Compound & Symmetry & Case & Functional & Result \\
\hline
Cd1 Te1 & - & Cl_Te–H_i complex, in the q = 0 charge state & r2SCAN & Bader charge of Cd (one atom 2.2 Å from the defect's centre) 0.71 e; Bader charge of Cd (one atom 2.4 Å from the defect's centre) 0.68 e; Bader charge of Cd (mean over 2 atoms 3.4 Å from the defect's centre) 0.70 e; Bader charge of Te (mean over 2 atoms 4.3 Å from the defect's centre) -0.60 e; Bader charge of Te (mean over 3 atoms 4.4 Å from the defect's centre) -0.60 e; Bader charge of Te (mean over 2 atoms 4.6 Å from the defect's centre) -0.60 e \\
one cadmium atom on free-standing monolayer 1H-MoSe2 with a vacancy of one molybdenum and all its six selenium neighbours & - & at its landing site & r2SCAN+rVV10 & Bader charge of Cd 0.03 e; Hirshfeld moment of Cd 0.03 μB; net spin moment 2 μB; shortest Cd-Mo distance 3.08 Å \\
Cd adatom on free-standing 1L 1H-WSe2 with a V_W + 3V_Se defect complex of adjacent sites, cut from the upper face & - & adsorption site on approach from below & r2SCAN+rVV10 & Bader charge of Cd 0.43 e; Hirshfeld moment of Cd 0.00 μB; net spin moment 0.0 μB; shortest Cd-Se distance 2.68 Å; shortest Cd-W distance 2.83 Å \\
Si1 Ti1 & Pnma, #62 & Cd_Si defect & r2SCAN & Bader charge of Cd -0.94 e; magnetic moment of Cd 0 μB; relaxation volume 10.1 Å³; shortest Cd-Si distance 2.50 Å; shortest Cd-Ti distance 2.64 Å \\